1. clean (111) surface of copper, Br atom (bonded to Zr, and to 2 Cu of the surface; one of 2 alike) of intact adsorbed ZrBr4, adsorbate coverage of 1.14 per nm²: PBEsol ΔSCF on r2SCAN+rVV10 geometries (remark: its lab check passed, but had no case like this) BE(Br 3d5/2) relative to the Fermi edge with single-line experimental calibration 69.03 eV
2. Ti(0001) with a terrace Cl density of 0.8 per nm², etch step *TiCl + *Cl → TiCl2(g) (the Ti is an adatom, and takes Cl from the terrace), cell area 1.19 nm²: transition-state theory on r2SCAN+rVV10 (remark: not checked against measurements; r2SCAN+rVV10's magnetism here may be an artefact; the products lie above the transition state; the saddle may be that of another motion) log10(k [s⁻¹]) of the activated step at 25 °C 8.9, log10(k [s⁻¹]) of the activated step at 250 °C 10.5, log10(k [s⁻¹]) of the activated step at 600 °C 11.4
3. PCl₃ adsorbed on a bare TiSi₂ (C54) (001) slab, coverage 0.64 per nm², reacted: split into P (on Si and Ti) and 3 × Cl (on Ti), 3 P-Cl bonds opened: rev-vdW-DF2 (remark: not checked against measurements; the thin slab distorts; the surface is metastable, as it has a lower form; other products may be lower) adsorption energy with surface reaction, referenced to the gas-phase molecule (exothermic negative) -7.13 eV
4. hydrogenated amorphous silicon carbonitride (SiCN:H) with 39% H (modelled as Si36N22C28H54), reaction Si-H + HBr → Si-Br + H2 of one molecule with one Si-H bond, at one 1.47 Å bond picked as typical, with the attacked Si bonded to 1 H and 3 N, and the leaving H to 1 Si, in the product: r2SCAN+rVV10 (remark: the glass is a bond-switching model) Si–Br distance (attacked atom to the molecule's Br) 2.24 Å
5. Σ67 (776)[1-10] symmetric tilt grain boundary in bcc Mo: LAK + Landauer transport (remark: the same calculation in r2SCAN missed its lab check) specific resistance 0.823 fΩ m², mean electron reflection probability 48.9 %, Landauer–Büttiker conductance per unit area 0.5944 ×10¹⁵ S/m²
6. the reaction RhH(CO)4* → RhH(CO)3* + CO* on Rh(111): r2SCAN+rVV10//rev-vdW-DF2 (remark: the same calculation in rev-vdW-DF2 missed its lab check; a bond is so stretched that an adsorbate may be little more than its pieces; the barrier may be far too high, as the path may not begin at the reactant's lowest pose; it probably has a faster way to split; the slab's lower magnetic state isn't used) activation energy from the adsorbed reactant 0.25 eV
7. bare Ru(0001), reaction RuCp2 → C10H9Ru* + H* (by C-H scission; RuCp2 = bis(cyclopentadienyl)ruthenium) at a full inhibitor layer of trimethoxy(propyl)silane (bound by Si(nPr)(OMe)3 → SiC6H15O3* + ½ H2; 1.9 per nm²), 1.57 nm² cell: r2SCAN+rVV10 (remark: not checked against measurements; the inhibitors move aside, over an unknown barrier) ΔE‡ relative to the separated reactants 0.27 eV, reaction barrier from the adsorbed state 1.00 eV, ΔE‡ shift of the TS level by the inhibitor (inhibited − uninhibited, best site on each) 2.35 eV, adsorbed-product state energy with respect to the isolated reactants -0.39 eV
8. methylated amorphous SiO2 (a model of SiOCH), with 2.8 Si-CH3 and 1.4 OH per nm², reaction O-H* + Ru(PhEt)(Et-chd) → O-Ru(Et-chd)(PhEt·H)* (Ru(PhEt)(Et-chd) = (1-ethyl-1,4-cyclohexadiene)(ethylbenzene)ruthenium), 1.45 nm² cell, gas at 10 Pa: transition-state theory on optB88-vdW//r2SCAN+rVV10 (remark: r2SCAN+rVV10 missed its lab check on sticking probabilities; a lower path may exist; one patch of a glass that a learned potential made; the slab may have a lower form; with estimated vibrations) log10(k/s⁻¹) from the adsorbed state at 250 °C 0.4
9. reaction of H₂O with GeH₃(GeH₃) in water to give GeH₄ and GeH₃(OH), undissociated species, c = 1 mol/L, pure H2O as implicit solvent only: ωB97M-V/SMD//B3LYP-D4 (remark: checked against only a few measurements) Gibbs free energy of reaction at 25 °C 3.9 kJ/mol, ΔE_rxn (electronic) 20.7 kJ/mol
10. InGaZnO₄ [P2/m], pair made of the Ga vacancy and the O vacancy, Ga and Zn ordered in rows, charge 0, spin 1/2, on the O site with 2 Ga and 2 Zn at a mean 1.99 Å, about C1 symmetry, nucleus: Zn with 4 O at 1.96 to 1.99 Å, 1.99 Å from the atom with the most spin: hybrid DFT (HSE06) ⁶⁷Zn quadrupolar coupling constant CQ 10.3 MHz, ηQ 0.81, spin density integrated over the atom's Voronoi cell 0.002 electrons, s-orbital spin population in the atom's PAW sphere -0.004 electrons, PAW-sphere p spin population of the atom -0.006 electrons, d-orbital spin population in the atom's PAW sphere 0.011 electrons
11. alpha-Al₂O₃, Rh atom occupying an Al lattice site, N↑ − N↓ equivalent to 2 μB at q = -2 and 1 μB at q = -3: DFT (r2SCAN) (remark: one charge is never the lowest (negative U); such energies were too low in their lab check) vertical optical ionization energy, electron to the conduction band, initial charge state -3 2.84 eV, Eem^vert (h⁺ capture, initial q = -3) 4.31 eV
12. hexagonal La2O3 [P-3m1], Fe on La's site, in its lowest form at each charge: hybrid DFT (HSE06) (remark: the supercell may bias an open shell's anisotropy; a charge isn't stable at this strain; not checked against measurements) Fermi level above EV at which the stable charge state changes between +1 and 0, with -2% biaxial strain in the (001) plane 0.587 eV
13. iridium (111) surface, bare before adsorption, with 11.8 × 10¹⁴ I atoms/cm² adsorbed, cell area 0.76 nm²: r2SCAN+rVV10 (remark: a rebuilt layer, which a real surface needn't reach) mean net atomic charge (Bader) of added I with 1 Ir neighbors -0.23 e, r(I-Ir), average bond length for added I atoms bonded to 1 Ir 2.683 Å
14. aqueous conversion of [Co(C2H4NO2)(H2O)4]⁺ (octahedral, quartet, ligand bound by 1 O on N and 1 carbonyl O, protonated at amide N) to [Co(C2H4NO2)(H2O)3]⁺ (trigonal bipyramidal, quartet, ligand bound by 1 O on N and 1 carbonyl O, protonated at amide N), balanced by liquid water; ligand, in any protonation state: acetohydroxamate: LC-ωPBE-D3(BJ)/SMD//B3LYP-D4 with no outer waters (remark: not checked against measurements) standard Gibbs free energy change at 25 °C 3.3 kJ/mol
15. amorphous In-Ga-Zn oxide (In:Ga:Zn = 5:1:6), Zn atom (neighbours O at 1.98, 1.99, 2.15 and 2.16 Å; H at 1.74 Å; nearest metal Zn at 2.60 Å; 1.74 Å from the defect) at interstitial H (charge -1; as H on metal; nearest metals Zn at 1.7 Å, Zn at 1.7 Å, Zn at 1.8 Å, In at 2.9 Å and Zn at 3.3 Å): DFT (r2SCAN) (remark: not checked against measurements; a learned potential made the glass; usually not the lowest form at this charge; includes a lasting rearrangement of the glass; without the cell's charged background, about 0.2 eV higher per unit of positive charge; with the core hole its sign may differ) initial-state zinc 1s core-electron binding energy minus its mean value in the film without defects 0.49 eV, Zn 1s binding energy shift in the initial-state approximation, relative to the same atom without the defect 0.43 eV
16. the gas-phase reaction WO2HBr → WO2 + HBr: ωB97M(2)//PBE0-D3(BJ) (remark: not checked against measurements) heat of reaction at 298 K (ΔH, negative if exothermic) 379.3 kJ/mol
17. a-Ta₂O₅ with a surface OH coverage of 4.7 per nm², reaction O-H* + HfCp2Me2 → O-Hf(C5H5)2Me* + CH4 (HfCp2Me2 = bis(cyclopentadienyl)dimethylhafnium), supercell area of 1.27 nm²: r2SCAN+rVV10 (remark: one patch of a glass that a learned potential made; the saddle covers only part of the step; the slab has a lower form) H–C separation at the saddle point for the bond that forms 1.43 Å, Hf–O separation at the saddle point for the bond that forms 3.43 Å, dTS(O–H) of the bond cleaved in the reaction 1.19 Å, dTS(Hf–C) of the bond cleaved in the reaction 2.36 Å, lower bound on ν_imag of the transition state 897 1/cm, zero-point energy difference between the transition state and the separated reactants -0.03 eV
18. gaseous CH2=CMeCOOMe, name: methyl methacrylate: PBE0-D3(BJ)//ωB97X-D3(BJ) (remark: not checked against measurements; the ion is at best metastable) vertical detachment energy of the anion 0.31 eV
19. Hf₀.₅Zr₀.₅O₂:Ca (Pca2₁, 3.12% cation-site substitution, 1.56% of O sites vacant for charge balance), (111) film, +1% biaxial strain, Zr₁₆Hf₁₅CaO₆₃ SQS cell, homogeneous polarization switching via the tetragonal phase: DFT (r2SCAN) (remark: the same calculation in r2SCAN+rVV10 missed its lab check; real films switch at far lower fields) intrinsic Ec from the steepest slope of the path (forward) 10.9 MV/cm, homogeneous-switching coercive field from the path's steepest slope, backward 7.3 MV/cm
20. β-Ga2O3 [C2/m], C on O's site next to a vacancy of O, charge +1, spin 1/2, on the O site with 3 Ga at a mean 1.91 Å and the O site with 4 Ga at a mean 2.01 Å, about Cs symmetry: hybrid DFT (HSE06) (remark: this charge is never the stable one) total spin population on the C atoms 0.83 electrons, total spin population on the Ga atoms 0.04 electrons, total spin population on the O atoms 0.13 electrons
21. scission of surface-bound Ti(HI)(NH)I₃ into surface-bound Ti(NH)I₃ and HI on the N/Ti termination of TiN(100): rev-vdW-DF2 (remark: this method puts whole depositions too far uphill) ΔE of reaction with adsorbates at infinite separation -0.13 eV
22. the gas-phase reaction Zr(N(CH3)2)4 + cyclo[OSiH2OSiH2] → Zr(OSiH2OSiH2N(CH3)2)(N(CH3)2)3, second reactant: a molecular model of a siloxane ring of two Si; surface modeled: silica: PW6B95-D3(BJ)//ωB97X-D3(BJ) (remark: not checked against measurements) 298 K enthalpy of the transition structure for elementary step 2 of 2 on the singlet PES relative to infinitely separated reactants -129.0 kJ/mol
23. polar orthorhombic (Pca21) Hf0.5Zr0.5O2 with Y on 6.25% of the cation sites and compensating vacancies on 1.56% of the O sites, (111) film at -2% biaxial strain, one quasi-random Hf15Zr15Y2O63 cell, lowest unconstrained path found for polarization reversal in 32 formula units: DFT (r2SCAN) (remark: not checked against measurements) switching barrier Eb 34.2 meV per formula unit
24. cuprite Cu₂O, Ta atom occupying a Cu lattice site: hybrid DFT (HSE06) (remark: spin-orbit coupling matters here, and is left out; less sure for a partly filled d or f shell; a charge may not be stable) (3+/+) charge transition level above the VBM 0.25 eV, (3+/+) charge transition level below the CBM 1.78 eV, (+/0) charge transition level above the VBM 1.20 eV, (+/0) charge transition level below the CBM 0.83 eV, (0/−) charge transition level above the VBM 1.43 eV, (0/−) charge transition level below the CBM 0.61 eV